Computed values

r2SCAN+rVV10 gives a 6-atom W cluster on TiN(111), with a full layer of NH in the places of the next N (remark: an idealized termination; this method missed its lab check; reactions weren't searched for, so a lower one may exist) an energy of the surface-bond-breaking configuration relative to the lowest-energy intact configuration of -7.10 eV.
G0W0@ωB97X-D3(BJ)//ωB97X-D3(BJ) predicts that gaseous TeH(OSiMe3) (name: hydrido(trimethylsiloxo)tellurium) (remark: not checked against measurements) has an IE of occupied level 2, numbered from the top with degenerate levels merged of 10.4 eV, an IE of occupied level 3, numbered from the top with degenerate levels merged of 10.7 eV, an IE of occupied level 4, numbered from the top with degenerate levels merged of 11.5 eV, an IE of occupied level 5, numbered from the top with degenerate levels merged of 12.7 eV, an IE of occupied level 6, numbered from the top with degenerate levels merged of 12.8 eV and an IE of occupied level 7, numbered from the top with degenerate levels merged of 13.5 eV.
optB88-vdW//rev-vdW-DF2 gives the dissociation of adsorbed Ta(NH₂)(HF)F₄ to adsorbed Ta(NH₂)F₄ and HF on N-terminated ε-TaN(101̄1) (remark: the same calculation in rev-vdW-DF2 missed its lab check; freeing the products takes more than this barrier; no saddle was found on the path; a reactant or product has no intact minimum) a forward barrier on the proposed reaction coordinate, measured from the adsorbed reactant of 0.02 eV.
HSE06 on r2SCAN geometries gives an In atom (bonded to 5 O; to 6 O without the defect; 3.85 Å from the defect) at an O vacancy (charge +2; the missing O was bonded to 1 Ga and 3 Zn; nearest metals Zn at 2.3 Å, Zn at 2.4 Å, Zn at 2.6 Å, Ga at 3.0 Å and Zn at 3.4 Å) in amorphous In-Ga-Zn-O (In:Ga:Zn = 2:1:3) (remark: such values missed their lab check, which had only other elements; a learned potential made the glass) a QCC C_Q for In-115 of -384 MHz.
r2SCAN gives a nearest-neighbor Al_Si–Vac_C pair in 4H-silicon carbide (P6₃mc) (on a hexagonal C lattice site and a quasi-cubic Si lattice site, total spin moment 1 μB in the 0 charge state and 0 μB in the -1 charge state) (remark: the spin is unsure; such barriers missed their lab check, and real ones can be far lower) a classical electron capture barrier at charge 0 from the configuration coordinate diagram of 0.01 eV, an electron capture barrier from Marcus theory (initial charge state 0) of 0.00 eV and a ΔE_b for h⁺ capture (Marcus), initial charge state -1 of 1.29 eV.
PBEsol gives F at the Cu(001)/TiN(001) coincidence interface (0.83 nm² of interface per solute atom, surface cell ratio 13:9, relative rotation 33.7°, residual TiN strain 1.5% / 1.5%) (remark: the same calculation in r2SCAN missed its lab check; an idealized interface, with no sites tried inside the TiN) a Δ(2γ_int) per solute atom in the Rice-Wang model, solute on the Cu fracture surface (negative = embrittling) of -1.25 eV.
DD-PBE0 on HSE06 geometries gives a nearest-neighbor In_Hf–N_O pair in m-hafnium oxide (charge +1, spin 1/2, on the O site with 3 Hf at a mean 2.08 Å, about C1 symmetry, nucleus: O with 1 N at 1.39 Å and 3 Hf at 2.24 to 2.29 Å, 1.39 Å from the atom with the most spin) an isotropic part of the ¹⁷O hyperfine tensor of -11.9 MHz, a uniaxial hyperfine constant b of the oxygen-17 nucleus (A∥ = a + 2b) of -21.3 MHz, a C_Q(¹⁷O) of -11.5 MHz and a N↑ − N↓ in the atom's Voronoi cell of 0.113 electrons.
HSE06 predicts that Be on B's site next to Be on B's site in BN (F-43m) (charge -1, spin 1/2, about C2v symmetry, nucleus: N with 4 B at 1.56 to 1.58 Å, 5.11 Å from the atom with the most spin, mean of 2 alike) has a principal component of A(¹⁴N) with the smallest absolute value of 0.54 MHz, a principal component of A(¹⁴N) with the second-largest magnitude of 0.56 MHz, a largest-magnitude principal component of the nitrogen-14 hyperfine interaction of 3.96 MHz and a core polarisation term of the ¹⁴N isotropic HFCC of -1.08 MHz.